First-principles data

MgRh2Si (Fm-3m), (110) surface, 6.3 Å film; LDA; density of states N(E) averaged over approximately E_F ± 0.2 eV: 0.502 states/eV per atom